Computed values

MnFe₂PdNi₂ (#123), (110)-oriented surface, 5.5 Å slab by BEEF-vdW -> workfunction 4.68 eV
CdHg₄S₅ (#8) by HSE06 hybrid DFT -> unit cell dimension a 13.87 Å, unit-cell edge length b 4.186 Å, lattice parameter c 10.24 Å, ρ 6.900 g cm⁻³, mean nearest-neighbor separation 2.558 Å, lattice angle β of the conventional cell 119.5 degrees
La₂AgZn₄Ge₃ (#21), substitutional aluminum on the germanium site (Al_Ge) (4-fold site), 1 out of 9 by HSE06 hybrid DFT (remark: doubtful: it includes the strain energy of another functional's geometry) -> energy of substitution -0.04 eV
Li₂TeS₃ (#14), (010)-oriented surface, 17.0 Å slab by MACE-MPA-0 (machine-learned potential) -> surface energy per unit area 0.28 J m⁻²
SrCaU₂O₈ (#10) by DD-r2SCANH -> calculated largest spacing between adjacent energy levels near the Fermi level 3.961 eV, calculated electronic gap between occupied and empty levels 3.961 eV
Ga₂Al₂N₃As (#1), substitutional germanium on the arsenic site (Ge_As) (next to 1 Al and 3 Ga), 1 out of 4 by HSE06 hybrid DFT (remark: doubtful: it includes the strain energy of another functional's geometry) -> energy of substitution 0.99 eV
Cd₃Hg₂Se₂Te₃ (#8), (010)-oriented surface, 9.0 Å slab by HSEsol -> electron affinity 4.13 eV
tetragonal FeSi₂, substitutional ruthenium on the silicon site (Ru_Si), 1 out of 16 by r2SCAN meta-GGA -> energy of substitution 1.00 eV
K₂MgSnTe₄ (#121) by DFT (PBEsol) -> volume per atom 32.8 A^3/atom
CsBF₄ (#62), substitutional rubidium on the cesium site (Rb_Cs), 1 out of 4 by HSE06 hybrid DFT (remark: doubtful: it includes the strain energy of another functional's geometry) -> energy of substitution 0.11 eV
RbNaS (P4/nmm), (100) surface, 4.7 Å film by SCAN -> ionization potential 2.70 eV
Ca₈As₅Se (#82), neutral calcium monovacancy (V_Ca) (site 1 of 2), 28-site supercell, all Δμ = 0 relative to the elemental phases by PET-OMAD-S (machine-learned potential) -> defect formation enthalpy ΔHf 3.50 eV
Sr2P (Fd-3m) by MACE-MPA-0 (machine-learned potential) (remark: without LO-TO splitting) -> highest-frequency Γ mode without LO–TO splitting 239 1/cm
PdSeO₃ (#12) by rVV10 -> bulk modulus B0 38 GPa
TlCdSbBr6 (P312), neutral Br interstitial, 27-atom cell, from the pure elements by BLYP (remark: doubtful: it includes the strain energy of another functional's geometry) -> defect formation enthalpy ΔHf 1.34 eV
HfRh₃Ge₂ (#194), (101̄0)-oriented surface, 11.0 Å slab by DFT (PBEsol) -> workfunction 4.69 eV
La₁₀Sn₄O₃ (#139), substitutional aluminum on the tin site (Al_Sn) (9-fold site), 1 out of 8 by r2SCAN+SOC (remark: doubtful: it includes the strain energy of another functional's geometry) -> energy of substitution 1.45 eV
Rb₃CoH₆ (#225) by HSE06 hybrid DFT -> calculated largest spacing between adjacent energy levels near the Fermi level 4.537 eV, calculated electronic gap between occupied and empty levels 4.537 eV
SmRh₂Si₂ (#69) by PBEsol+U (remark: doubtful: the run may have ended in a false, metastable or unconverged electronic or spin state) -> volume per atom 17.1 A^3/atom
CrMnRuAs (#216) by DFT (PBEsol) (remark: doubtful) -> bulk modulus B0 209 GPa
ZrTi3Ru2 (P4/mmm) by r2SCAN meta-GGA -> average DOS within approximately ±0.4 eV of the Fermi level 0.713 states/eV per atom
Sn₃Ge₃Si₄ (#8), substitutional arsenic on the germanium site (As_Ge) (next to 1 Ge, 1 Si and 2 Sn), 1 out of 9 by rev-vdW-DF2 (remark: doubtful: it includes the strain energy of another functional's geometry) -> energy of substitution 0.40 eV
Ta₄Mo₃ (#160), (112̄0)-oriented surface, 6.8 Å slab by r2SCAN meta-GGA -> average DOS within approximately ±0.2 eV of the Fermi level 0.977 states/eV per atom
Y₂Ir₃PtSi₄ (#115), neutral iridium monovacancy (V_Ir) (4-fold site), 30 atoms/cell by HSEsol -> average DOS within approximately ±0.4 eV of the Fermi level 0.351 states/eV per atom
SrPdSi (#198) by SCAN+rVV10 -> average DOS within approximately ±0.4 eV of the Fermi level 0.285 states/eV per atom
Sr2Ag4BiSb3 (C222), Ga substituting for Sb (4-fold site), 1 in 9 by r2SCAN meta-GGA -> average DOS within approximately ±0.4 eV of the Fermi level 0.267 states/eV per atom
Li₄Hf₃TiRh₄Pb₄ (#215) by MACE-MPA-0+D3(BJ) (machine-learned potential) -> formation energy -0.52 eV/atom
WRh₂Co (#38) by r2SCAN meta-GGA -> average DOS within approximately ±0.4 eV of the Fermi level 0.540 states/eV per atom, DOS spin polarization near EF 0.97 %, highest spin magnetic moment among all atomic sites 1.524 μB
TaW₃N₄ (#187) by HSE06 hybrid DFT -> calculated band gap 0.00 eV
Sc₈As₄S₃ (#12), substitutional tungsten on the scandium site (W_Sc) (next to 2 As and 3 S), 1 out of 16 by r2SCAN meta-GGA -> average DOS within approximately ±0.4 eV of the Fermi level 0.419 states/eV per atom
In₅Ga₂Te₅Se₂ (#1), neutral indium monovacancy (V_In) (site 2 of 5), 42-site supercell, all Δμ = 0 relative to the elemental phases by DFT (PBEsol) (remark: doubtful) -> defect formation enthalpy ΔHf 0.18 eV
MgPtCuIn (#216), substitutional palladium on the copper site (Pd_Cu), 1 out of 8 by DFT (PBEsol) -> average DOS within approximately ±0.4 eV of the Fermi level 0.314 states/eV per atom